Ag1 Ru1 Ti4 (space group P4/mmm, tetragonal) by DFT (PBEsol) -> lowest optical phonon at the zone centre (negative if imaginary) 91.32 cm⁻¹
Al6 Au3 Co1 (space group P3m1, trigonal) by DFT (PBEsol) -> lowest optical phonon at the zone centre (negative if imaginary) 51.51 cm⁻¹